First-principles data

- monoclinic Sc3InAl2N6 [Pm]: DFT-PBEsol length of lattice vector a 4.444 Å, unit-cell edge length b 4.420 Å, length of lattice vector c 6.837 Å
- monoclinic Mo3VS6Se2 [Cm], neutral Se vacancy defect (site 2 of 2), supercell size: 24 atoms, reference: pure elements: DFT-r2SCAN (remark: doubtful: it includes the strain energy of another functional's geometry) defect formation enthalpy ΔH_f 2.72 eV
- monoclinic Hg6SSe5 [Cm], neutral Se interstitial, supercell size: 24 atoms, reference: pure elements: mBEEF (remark: doubtful: it includes the strain energy of another functional's geometry) defect formation enthalpy ΔH_f 1.51 eV
- V2WRh [P4/mmm]: HSEsol DOS within ~0.4 eV of E_F 0.791 states/eV per atom